Y$_{2}$VCo$_{2}$ (Immm)
functional: PET-OMat-S (machine-learned potential)
bulk modulus K: 89 GPa

La$_{2}$S$_{2}$Te (P$\bar{3}$m1)
functional: DFT-r2SCAN
bulk modulus K: 57 GPa

CaAg6Si2 (P4/mmm)
functional: PET-OMAD-S (machine-learned potential)
bulk modulus K: 94 GPa

Ba$_{2}$CaTe$_{3}$ (P$\bar{3}$m1)
functional: DFT-PBEsol
bulk modulus K: 35 GPa